| Crystal | Space group | System | Theory | Remark | γ$_{surf}$ [J m-2] |
|---|---|---|---|---|---|
| MgO$_3$Zn$_2$ | Pmn2$_1$ | (010)-oriented surface, 9.6 Å thin film | vdW-DF3-opt1 | doubtful: it includes the strain energy of another functional's geometry | 1.52 |
| InTiF5 | Imm2 | (010) surface, 13.4 Å film | DFT (PBEsol) | - | 0.09 |
| ScCoP | Pnma | (010) surface, 7.4 Å film | r2SCAN meta-GGA | - | 2.15 |
| Ba2AgO4 | I4/mmm | (001) surface, 12.9 Å film | DFT-LDA | doubtful: it includes the strain energy of another functional's geometry | 0.67 |